[B3LYP-D4/C-PCM with no outer waters] aqueous [AsO2(H3SiO4)2]⁻, tetrahedral, singlet, ligand bound by 2 O, protonated at O ×6; ligand, in any protonation state: silicate: shortest As–O(ligand) bond length = 1.771 Å, d_max(As–O_L) = 1.781 Å, r_min(As–O_oxo) = 1.640 Å, maximum As=O distance = 1.674 Å
[rev-vdW-DF2 on r2SCAN+rVV10 geometries] one V adatom on free-standing monolayer 1H-MoS2 with one Mo replaced by Re (remark: not checked against measurements; a trap on the path costs more to leave; assumes that the spin changes freely): energy barrier for passing through the monolayer from the landing site = 0.80 eV
[HSE06] hexagonal lanthanum oxide, vanadium replacing La, total magnetization (μB): 2 for q = 0, 3 for q = -1 (remark: from an extrapolated curve; such values missed their lab check): reorganization energy in charge state -1, from the optimized geometry of charge state 0 = 1.51 eV
[r2SCAN+rVV10] O adsorbed on clean Ir(111), coverage 5.2 nm⁻², removal of one surface atom as IrO3(g), lateral cell area of 0.76 nm² (remark: not checked against measurements; an upper bound): energy cost of removal at the easiest site found, with any ligands abstracted from the surface = 7.19 eV
[collision-limit rate theory on ωB97M-V//ωB97X-D3(BJ)] ligand redistribution SnHCl(g) + BH3(g) → SnH2(g) + BH2Cl(g) (remark: not checked against measurements; no saddle was found, and the real rate may be far lower; the pair may be trapped as a complex): common logarithm of an upper bound on the second-order rate coefficient in cm³ molecule⁻¹ s⁻¹ at 100 °C in the infinite-pressure limit = -14.2, common logarithm of an upper bound on the second-order rate coefficient in cm³ molecule⁻¹ s⁻¹ at 200 °C in the infinite-pressure limit = -13.1, common logarithm of an upper bound on the second-order rate coefficient in cm³ molecule⁻¹ s⁻¹ at 300 °C in the infinite-pressure limit = -12.4, common logarithm of an upper bound on the second-order rate coefficient in cm³ molecule⁻¹ s⁻¹ at 400 °C in the infinite-pressure limit = -11.9
[LAK on r2SCAN geometries] amorphous ternary oxide containing indium and zinc in a mole ratio of 1 to 3, Zn atom (bonded to 4 O; 3.14 Å from the defect) at an O vacancy with one H 3.4 Å away (charge -1; as H on metal; the missing O was bonded to 4 Zn; the metals nearest to the vacant site are In at 1.8 Å, Zn at 1.9 Å, Zn at 1.9 Å, Zn at 2.7 Å and Zn at 3.1 Å) (remark: such values missed their lab check; a learned potential made the glass; it may ionize in a larger cell; metals trap two of the electrons, and in HSE06 such forms are almost never as stable as charge +1): ⁶⁷Zn quadrupole coupling constant (C_Q) = 10.5 MHz
[optB86b-vdW] bilayer of BP on MoSSe in AbA Ca stacking (sites lettered from the bottom, anions upper case, MoSSe as S-Mo-Se from the bottom), anion positions in capital letters, lowest plane first, strained to remove the lattice mismatch (remark: not checked against measurements): valence band edge referenced to the upper vacuum level = -5.171 eV, CBM vs. vacuum (top surface) = -4.359 eV
[optB88-vdW//rev-vdW-DF2] CHC* → C2* + H* on Al/Cu-terminated η2-CuAl(001) (axes b < c < a) (remark: not checked against measurements): ΔE of reaction with adsorbates at infinite separation = 0.25 eV
[r2SCAN + harmonic transition-state theory] an O vacancy near the interface of SiO2 on the polar faces of Al0.25Ga0.75N, 1.1 Å into the amorphous SiO2 from interface 2, the N face, (000-1), of Al0.25Ga0.75N against SiO2, total charge +1, reaction: Si-H-Si → Si-Si + H on a nearby anion (remark: one path at one site in one model; only H's modes are counted; no tunnelling; not checked against measurements): KIE (k_H/k_D) of the forward reaction at 125 °C = 2.1, KIE (k_H/k_D) of the forward reaction at 400 °C = 1.7, kinetic isotope effect on the reverse rate constant, k_H/k_D, at 125 °C = 3.9, kinetic isotope effect on the reverse rate constant, k_H/k_D, at 400 °C = 2.4
[HSE06-D3(BJ)//r2SCAN+rVV10 with a ωB97M-V cluster correction] α-cristobalite SiO2(101) with a single-silanol density of 4.9 nm⁻², reaction O-H* + TiCp(OMe)3 → O-Ti(C5H5)(OMe)2* + MeOH (first ligand exchange), periodic cell with a 1.63 nm² cross section (remark: r2SCAN+rVV10 missed its lab check on barriers): ΔE‡ relative to the adsorbed reactants = 0.60 eV, ΔE_TS (vs. separated reactants) = -0.78 eV, reverse activation energy relative to the adsorbed products = 0.79 eV, effective barrier with desorption included (largest climb from any state to a later one along the reaction path) = 0.65 eV
[r2SCAN+rVV10] hydroxylated α-Al2O3(0001) (15.3 bridging OH nm⁻²), reaction OH* + N2H4 → NHNH2* + H2O (surface group's replacement), periodic cell with a 1.37 nm² cross section (remark: the product isn't quite the equation's): length of the newly formed Al–N bond in the product = 1.79 Å
[LAK on r2SCAN geometries] amorphous indium gallium zinc oxide with an atomic ratio of In:Ga:Zn = 10:1:1, In atom (bonded to 6 O at 2.14 to 2.31 Å) (the lower in coupling of 2 such), pristine, quenched model 7 (remark: such values missed their lab check, which had only other elements; a learned potential made the glass): ¹¹⁵In NQCC (C_Q) = 167 MHz
[HSE06] vacant O site in amorphous In–Al oxide (In:Al = 2:1), E_F at the CBM, referenced to ½O2 (remark: a learned potential made the glass; not checked against measurements): standard deviation of the defect formation energy across sites (q = +2) = 0.68 eV
[CCSD(T)//ωB97X-D3(BJ)] gas-phase dissociative ionization e⁻ + ZnCl2(NCMe) → ZnCl2 + MeCN⁺ + 2 e⁻, NCMe: acetonitrile (remark: not checked against measurements): reaction threshold energy from thermochemistry at 0 K = 12.80 eV
[r2SCAN+rVV10] wurtzite AlN(0001) slab between two RhAl(110) contacts held at equal potential, 8 cation planes thick, CsCl-type RhAl strained to fit the film, abrupt single-domain model, polarized from bottom to top, with one N moved from the film's outermost layer into the electrode at the top interface, one per 83 Å², neutral cell (remark: not checked against measurements; the electrode is strained by up to 6.4%): distance between the vacant site and its nearest Rh neighbour in the relaxed structure = 2.69 Å, distance between the vacant site and its nearest N neighbour in the relaxed structure = 2.97 Å, distance between the vacant site and its nearest Al neighbour in the relaxed structure = 1.74 Å, distance from the moved N to the nearest Rh after relaxation = 2.07 Å, distance from the moved N to the nearest Al after relaxation = 1.88 Å
[r2SCAN ΔSCF on r2SCAN+rVV10 geometries] clean wz-ZnO(10-10) surface, Cl atom (in Cl2Ti; bonded to Ti, and to Zn of the surface) of the adsorbed product of the step TiCl3* → TiCl2* + Cl* (earlier: TiCl4 dissociates at its bond to Cl), adsorbate coverage of 0.75 per nm² (remark: its lab check passed, but had no case like this; the product may have lower forms): binding energy E_b of the chlorine 2p3/2 level with respect to the vacuum level of the surface without adsorbates (calibrated to one measured line) = 203.81 eV